Computed values

We ran HSE06 at r²SCAN's lattice on hafnium-site titanium paired with an interstitial hydrogen atom in o-HfO2 (space group Pca21) (charge +2, C1 symmetry, local vibrational mode: the highest of 3, mainly a stretch of O-H) and found that its harmonic wavenumber ν̃ is 3626 cm-1.

When magnesium-site boron paired with magnesium-site titanium in B1 MgO (charge +3, Cs symmetry, local vibrational mode: the 2nd highest of 4) is calculated with DFT-r2SCAN (remark: its lab check passed, but had no case like this), the harmonic wavenumber ν̃ is 1146 cm-1, the harmonic LVM frequency for ¹⁰B instead of ¹¹B at the defect B site is 1187 cm-1 and the harmonic frequency ω with an O atom 1.41 Å away from the defect's B labeled as ¹⁸O instead of ¹⁶O is 1137 cm-1.

We ran PBEsol at r²SCAN's lattice on gallium-site boron paired with an arsenic-site vacancy in zincblende GaAs (charge +1, Cs symmetry, local vibrational mode: the 2nd highest of 3) and found that its vibrational wavenumber in the harmonic approximation using a cell with 64 sites and a single k point is 611 cm-1.

We ran RPBE at r²SCAN's lattice on silicon-site boron paired with silicon-site phosphorus in β-Si3N4 (charge +1, C1 symmetry, local vibrational mode: the 2nd highest of 2 found about its light atoms, in a phonon gap) (remark: its lab check passed, but had no case like this; the defect has a further local mode, which wasn't calculated; may lie within the host's longitudinal optical band) and found that its vibrational wavenumber in the harmonic approximation using a cell with 84 sites and a single k point is 770 cm-1.

When the band of the bend of OH bonded to Ge (the lower in wavenumber of 2 such; one mode per cell) at the reacting site after the step Ge-O-H* + Hf(NMe2)4 → Ge-O-Hf(NMe2)3* + HNMe2 (earlier: GeCl4 binds at O-H and loses Cl as HCl, then H2O replaces the grafted group's Cl with OH, releasing HCl (three times)) on α-cristobalite SiO2(101) slab bearing 4.9 single silanols (≡Si-OH) per square nanometer of surface (1.6 nm² supercell) is calculated with rev-vdW-DF2 (remark: such values missed their lab check in r2SCAN+rVV10; the product may have lower forms), the band position (harmonic approximation) is 1202 cm-1.

We ran r²SCAN+rVV10 on the band of the bend of CH bonded to two C and Co (mixed with the C-C stretch of CH bonded to two C and Co; the 4th highest in wavenumber of 6 such; 2 modes per cell) at the reacting site after the step CoCp(CO)2 → Co(C5H5)(CO)* + CO* on clean Ru(0001) (1.0 nm² supercell) (remark: such values missed their lab check in r2SCAN+rVV10; the product may have lower forms) and found that its intensity-weighted ⟨ν̃_harm⟩ is 1014 cm-1 and its ν̃_harm with H replaced by ²H is 777 cm-1.

When the band of the bend of SiH bonded to three Si (mixed with the bend of SiH bonded to Ge and two Si; 4 modes per cell) beside the reacting site before the step SiH2Cl2(g) → SiH2Cl* + Cl* (at two bonded surface atoms (bare Si and bare Ge)) on otherwise H-covered Si(110) (1.3 nm² cell) is calculated with rev-vdW-DF2, the intensity-weighted ⟨ν̃_harm⟩ is 602 cm-1.

We ran RPBE on a carbon substitutional paired with an interstitial oxygen atom in diamond-cubic Ge (space group Fd-3m) (at the measured lattice, charge 0, Cs symmetry, local vibrational mode: the 3rd highest of 5) and found that its vibrational wavenumber in the harmonic approximation using a cell with 64 sites and a single k point is 520 cm-1.